Simulation summary

Task: estimate the PET-OMAD-S (machine-learned potential) result for Li2PtGa (space group F-43m).
Answer: ΔE$_{f}$ -0.6 eV per atom